Computed values

AlZn2Cd4 in I4/mmm, No. 139 / mBEEF / near-Fermi-level density of states (DOS, window half-width ≈ 0.2 eV): 0.345 states/eV per atom
CrMoV2 in Fm-3m, No. 225, uniaxially strained by +0.75% along [110] / GGA-PBEsol / near-Fermi-level density of states (DOS, window half-width ≈ 0.2 eV): 0.802 states/eV per atom / average Fermi velocity: 5.323 10⁵ m/s